Si(100)-(2×1):H with one H per dimer atom, reaction Si-H* + SiH3Me → Si-SiH2Me* + H2 (SiH3Me = methylsilane), surface cell area 1.18 nm², p = 10 Pa
functional: transition-state theory on rev-vdW-DF2//r2SCAN+rVV10
remark: this method missed its lab check on sticking probabilities; with estimated vibrations
log₁₀ of the net reaction rate per surface site (s⁻¹) at 150 °C, side reactions ignored: -22.2
log₁₀ of the net reaction rate per surface site (s⁻¹) at 250 °C, side reactions ignored: -17.7
log₁₀ of the net reaction rate per surface site (s⁻¹) at 350 °C, side reactions ignored: -14.5
log₁₀ of the net reaction rate per surface site (s⁻¹) at 450 °C, side reactions ignored: -12.3

the gas-phase dissociative electron attachment e⁻ + Fe(NO)2 → Fe(NO)⁻ + NO
functional: ωB97M-V//ωB97X-D3(BJ)
remark: not checked against measurements; spin-contaminated
thermodynamic threshold (T = 0 K): 0.94 eV

clean AlN(10-10) surface with an adsorbed Ti_3 cluster, most stable configuration found, no reaction with the surface
functional: rev-vdW-DF2
remark: the same calculation in r2SCAN+rVV10 missed its lab check; a much lower form may have been missed; its magnetic state differs between methods; the flat form isn't level
energy cost of splitting off one atom as an isolated adatom: 1.60 eV

IrAl(001)/BaTiO3(001)/IrAl(001) capacitor (P4mm film, Ir-terminated electrodes) under short-circuit boundary conditions, 17 cation planes thick, ending in TiO2, CsCl-type IrAl strained to fit the film, abrupt single-domain model, at the interface that the polarization points away from
functional: r2SCAN+rVV10
remark: not checked against measurements; the electrode is strained by up to 6.2%
number of contacts per unit area between film O and electrode Ir atoms: 12.7 per nm²
shortest distance from a film oxygen atom to an electrode iridium atom: 2.08 Å
average contact length d_avg from oxygen in the film to iridium in the electrode: 2.08 Å
number of contacts per unit area between film Ti and electrode Ir atoms: 25.4 per nm²
shortest distance from a film titanium atom to an electrode iridium atom: 2.90 Å
average contact length d_avg from titanium in the film to iridium in the electrode: 2.90 Å